Computed values

1. BBaKO₃ [C2/m]: PBEsol formation energy -2.53 eV per atom
2. Ba₂O₆SnZr [Fm3̄m]: r²SCAN formation energy -3.06 eV per atom
3. F₈MgY₂ [C2/m]: r²SCAN formation energy -4.27 eV per atom
4. LaNZn [P4₂/mmc]: optB88-vdW (remark: doubtful: it includes the strain energy of another functional's geometry) formation energy -0.67 eV per atom
5. Ag₂BeGeS₄ [I4̄]: WC (remark: doubtful: it includes the strain energy of another functional's geometry) formation energy -0.45 eV per atom
6. SrLaCu2P2 [P-3m1]: PBEsol formation energy -0.96 eV per atom
7. Sr4Br7Cl [Pm]: WC (remark: doubtful: it includes the strain energy of another functional's geometry) formation energy -2.31 eV per atom
8. MoGaO4 [Cmmm]: LDA formation energy -2.28 eV per atom
9. GaMg₄Pt₂Si [P6̄m2]: r²SCAN formation energy -0.69 eV per atom
10. Mn3Ge [Fm-3m]: PBEsol (remark: doubtful) formation energy -0.16 eV per atom
11. CaK₂STe₂Zn [Cm]: LDA formation energy -1.17 eV per atom
12. CaF₆Ge [R3̄m]: r²SCAN formation energy -3.24 eV per atom
13. AlN₂Y [P2/m]: PET-MAD-S 1.6 (machine-learned potential) formation energy -1.45 eV per atom
14. As₂AuLaZn [P3m1]: SCAN+rVV10 formation energy -0.81 eV per atom
15. CaGa₂NiPt [I4̄m2]: r²SCAN formation energy -0.67 eV per atom
16. CaO₄Y₂ [Fd3̄m]: r²SCAN formation energy -3.64 eV per atom
17. Nb₂S₅ [C2/m]: r²SCAN (remark: doubtful: it relaxed to a cell whose proportions differ from the given one's by over 8%) formation energy -0.83 eV per atom
18. Hf₂RuTa [P4/mmm]: PBEsol formation energy -0.30 eV per atom
19. Ag₂Cs₃KSb₂ [Pm]: PBEsol formation energy -0.38 eV per atom
20. ordered In₀.₇₅Al₀.₂₅Sb [Amm2]: r²SCAN+D3(BJ)-ATM formation energy -0.21 eV per atom
21. Au₃Mg₄Nb₂Pd₃ [I4/mmm]: r²SCAN-L formation energy -0.43 eV per atom
22. Mg2AuSn [P4/mmm]: PET-MAD-S 1.6 (machine-learned potential) formation energy -0.37 eV per atom
23. Mg2HgN2 [I4/mmm]: r²SCAN formation energy -0.37 eV per atom
24. C₂PSiZr₄ [P6̄m2]: PET-OMAD-S (machine-learned potential) formation energy -1.03 eV per atom
25. CdO₁₀Ti₄Zn [Amm2]: HSE06 formation energy -2.68 eV per atom
26. Fe₃Ni₂ [C2/m]: PET-OMat-S (machine-learned potential) formation energy 0.01 eV per atom
27. P₂Sb₂Ti₃Zr [P3m1]: HSE06 formation energy -1.09 eV per atom
28. AsBaGe [P6̄m2]: PET-MAD-S 1.6 (machine-learned potential) formation energy -0.73 eV per atom
29. CCdScY₂ [P4/mmm]: PET-MAD-S 1.6 (machine-learned potential) formation energy -0.53 eV per atom
30. PbS₂Sr [R3̄m]: PET-OMat-S (machine-learned potential) formation energy -1.34 eV per atom
31. Ag2PbGeS2Se2 [C2]: LDA formation energy -0.30 eV per atom
32. Ba2CaF6 [Immm]: r²SCAN+D3(BJ)-ATM formation energy -4.19 eV per atom